When a vanadium dopant on a Ti site in rhombohedral TiBaO3 is calculated with r²SCAN, the V–O nearest-neighbour bond length for charge -2 is 2.09 Å and the displacement of V from the lattice site in charge state -2 is 0.14 Å.